Task: estimate the DD-PBE0 on HSE06 geometries result for an Ag substitutional on Zn in zinc(II) oxide (ZnO) (charge 0, spin 1/2, about C3v symmetry, nucleus: Zn with 4 O at 1.94 to 1.98 Å, 3.3 Å from the atom with the most spin, mean of 6 alike) (remark: the isotropic part lacks core polarization).
Answer: isotropic hyperfine coupling constant of ⁶⁷Zn -1.54 MHz and axial hyperfine parameter b(⁶⁷Zn) (where A∥ = a + 2b) -0.10 MHz